Calculated properties

| formula | space group | method | remark | E_form [eV/atom] |
|---|---|---|---|---|
| Sc4Ru3In | P4/mmm | HSE | doubtful: it includes the strain energy of another functional's geometry | -0.69 |
| Cr5Cu | Cmmm | HSE | doubtful: the reference from which the result counts may be unsound | 1.15 |